| Formula | System | Method | Calculated band gap [eV] |
|---|---|---|---|
| GdCuO2 | thin (11-20)-oriented layer, about 7 Å thick (on the ordered crystal's own axes), with La for the outermost Gd | HSE06 | 3.07 |